ZrNbN₂ (I4₁/amd, #141) by LDA → DOS at EF 0.427 states/eV per atom
Pd₃PtGe₂Sn₂ (Pm, #6) by r2SCAN → DOS at EF 0.223 states/eV per atom